Calculated properties

compound  symmetry  case  functional  result
titanium aluminium carbide 312 MAX phase  -  -  PET-OMat-S (machine-learned potential)  E_form -0.81 eV atom⁻¹
Ta2Nb4CN2  C2  -0.5% uniaxial strain along [001]  r²SCAN  mean density of states in a window of roughly ±0.2 eV centred on EF 0.304 states/eV per atom; E(ε) − E(0) 0.383 meV atom⁻¹; stress along the uniaxial loading direction (positive for tension) -1.808 GPa
TlSbO2  #99  -  PBE+D3(BJ)  K0 40 GPa
SnPbO2  -  freestanding sheet, +0.8% biaxial strain in its plane  WC  electron affinity (EA) 1.96 eV